Crystal  Symmetry  Theory  Electron effective mass [m0]
AgV3O8  C2/m  r²SCAN  1.40
CsAlP2Se3S4  C2  r2SCAN+rVV10  0.82
Ba2BeAs2  Ibam, #72  r2SCAN+rVV10  0.37
TlMgGaF6  Imma, #74  r²SCAN  2.20
AlSiTe  R-3m  r2SCAN+rVV10  0.69
Na2TmWO4(PO4)  Ibca, #73  r²SCAN  4.00
MoOBr3  P21/c  r2SCAN+U+rVV10  4.30
CsZrF5  P4/mmm, #123  r²SCAN  3.20